Simulation summary

HSE run on near-interface V_O, monoclinic ZrO2(001) on amorphous SiO2, d = 4.6 Å from interface 2 into a-SiO2, local coordination 2 × Si (remark: one site in one model; shallow levels aren't counted) finished: most stable charge state for E_F at the valence band maximum of monoclinic ZrO2 = 2 e, defect charge state favoured when the Fermi level sits at the conduction-band minimum of m-ZrO2 = 0.00 e